Computed values

crystal, method, surface free energy γ_s [J m⁻²], separation from the nearest phase boundary [eV], ΔE_seg [eV]
Ge in Si(001) under +3.5% strain exposed to Cl at Δμ_Cl = −0.005 eV, r²SCAN, 0.383, 0.99, -0.0371